Calculated properties

Sn₆SiC in P3m1, +0.75% biaxial strain in the (0001) plane by HSE06 hybrid DFT → volume 28 Å³/atom
LiNiTe₂ in R-3m by HSE06 hybrid DFT (remark: doubtful: it includes the strain energy of another functional's geometry) → formation energy -0.4 eV/atom
Sr₂Cu₂InSi in P4mm by PET-OMat-S (machine-learned potential) → formation energy -0.3 eV/atom
MgCN2 in R-3m, +1% biaxial strain in the (11-20) plane by r2SCAN meta-GGA (remark: doubtful: two programs disagree under PBEsol) → mean lattice thermal conductivity at 300 K 25.57 W/(m K), lattice thermal conductivity along the c axis at 300 K 30.63 W/(m K), mean lattice thermal conductivity at 300 K with a single isotope of each element 26.57 W/(m K)
CaCu₂In in Fm-3m by r²SCAN-L → density of states within about 0.2 eV of the Fermi level 0.461 states/eV per atom, mean Fermi velocity 7.449 10⁵ m/s
Al3N2P in I-4m2 by DFT-LDA → formation energy -1.1 eV/atom
HfScZnGa in F-43m by DFT (PBEsol) → density of states within about 0.2 eV of the Fermi level 0.440 states/eV per atom, mean Fermi velocity 3.188 10⁵ m/s, shear modulus (Hill average) 40.45 GPa, Young's modulus (Hill average) 107.5 GPa, Poisson's ratio (Hill average) 0.330
LuNiSiN in P4/nmm by DFT-LDA → volume 12 Å³/atom
ScYIr₄ in F-43m by DFT (PBEsol) → formation energy -0.7 eV/atom
Ti₄Si₃GeTe₄ in I-42m by PBEsol+DMFT → largest lasting moment of a d shell in the paramagnet 0.059 μB, largest instantaneous moment of a d shell 1.621 μB, mass enhancement of the quasiparticles 1.116
Ag₃C₃N₃TeS₂ in Cm by MVS (remark: doubtful) → mean electron effective mass 0.55 m_e
Ba₄Mg₂AgAuSn₄ in Imm2 by rev-vdW-DF2 → computed band gap 0.0 eV
La3SeS2 in P-3m1, on the lattice of Y3SeS2 by GAM → computed band gap 0.0 eV
CsK₂SbO₄ in I-42m, at 5 GPa by DFT-LDA → volume 18 Å³/atom
Ni4MnGe3 in Im-3m by DFT-LDA (remark: not the ground state) → density of states within about 0.2 eV of the Fermi level 0.686 states/eV per atom, spin polarisation near the Fermi level -18.28 %, largest spin moment on one atom 3.072 μB
BaAg2SiSe2S2 in Fmm2 by HSE06 hybrid DFT → formation energy -1.0 eV/atom